DFT results

Q: What does DFT-PBEsol give for cubic MnAl [#221]?
A: The volume is 12 Å³ per atom.

Task: estimate the DFT-r2SCAN result for monoclinic Pb3S2Se [#10] (remark: doubtful: it includes the strain energy of another functional's geometry).
Answer: energy of formation -0.7 eV per atom

Q: What does PET-OMat-S (machine-learned potential) give for tetragonal CdZrO2Se [#123]?
A: The volume is 19 Å³ per atom.

Q: What does rigid-ion Morse (force field) give for cubic Mg3ZnO4 [#221] (-0.8% isotropic strain within the (001) plane)?
A: The energy relative to the unstrained cell is 1.274 meV/atom and the mean in-plane stress, positive in tension is -2.779 GPa.

Task: estimate the LDA+U result for tetragonal Pb2ZrTiO6 [#99] (remark: doubtful: it relaxed to a cell whose proportions differ from the given one's by over 8%).
Answer: volume 13 Å³ per atom

Task: estimate the PET-OMat-S (machine-learned potential) result for InGaBSb3 [Cm] (+1% uniaxial strain along [010]).
Answer: volume 28 Å³ per atom

Task: estimate the DFT-PBEsol result for In6PAs5 [P3m1].
Answer: energy of formation -0.2 eV per atom

Q: What does DFT-r2SCAN give for MnTaC2 [Amm2]?
A: The net moment is 0.5 μB per atom.